First-principles data

crystal & space group & case & functional & remark & result \\
\hline
1T-SiTe2 & P-3m1 & - & r2SCAN+rVV10 & doubtful & density of states within about 0.4 eV of the Fermi level 0.353 states/eV per atom \\
In$_3$Te$_4$ & R$\bar{3}$m, #166 & Au$_{\mathrm{In}}$ defect (site 2 of 2), 1 out of 12 & HSE06+D3(BJ) & doubtful & density of states within about 0.4 eV of the Fermi level 0.257 states/eV per atom \\
NiIn$_4$ & R$\bar{3}$m, #166 & Mg$_{\mathrm{In}}$ defect (12-fold site), 1 out of 28 & HSEsol & - & density of states within about 0.4 eV of the Fermi level 0.342 states/eV per atom \\
NiSi & Pmmn & Mo substituting for Ni, 1 in 16 & r2SCAN+rVV10 & - & density of states within about 0.4 eV of the Fermi level 0.238 states/eV per atom \\
V$_4$Co$_5$RhPt$_2$ & Cm, #8 & - & r2SCAN & - & density of states within about 0.4 eV of the Fermi level 0.992 states/eV per atom; energy of mixing from V2Rh3Pt and V2Co3Pt in the Cmmm structure 7.722 meV/atom \\
AgAl$_7$ & Fm$\bar{3}$m, #225 & - & r2SCAN & - & density of states within about 0.4 eV of the Fermi level 0.326 states/eV per atom \\
dichromium boride & I4/mcm, #140 & - & rev-vdW-DF2 & - & density of states within about 0.4 eV of the Fermi level 0.845 states/eV per atom \\
NiCu$_2$Al$_3$ & P4/mmm, #123 & Li$_{\mathrm{Cu}}$ defect, 1 out of 8 & r2SCAN+rVV10 & - & density of states within about 0.4 eV of the Fermi level 0.210 states/eV per atom \\